Calculated properties

formula & space group & system & functional & result \\
\hline
B2 Ca1 O6 Pt1 & R-3, No. 148 & Si dopant on a B site, 12.5% Si & GGA-PBEsol & net μ$_{spin}$ per cell 1 μ_B; maximum site-projected spin moment 0.580 μ_B \\
bismuth selenochloride(0 0 1) surface & Pnma, No. 62 & 15.6 Å film & HSE06@PBE & calculated E$_{g}$ 2.33 eV \\
Al2 C2 Nb1 Ti3 & P3m1, No. 156 & - & GGA-PBE & cell volume per atom 14.1 Å3/atom \\
Mo2 S3 Se1 & - & sheet & GGA-PBEsol & valence band maximum below the vacuum level 5.75 eV \\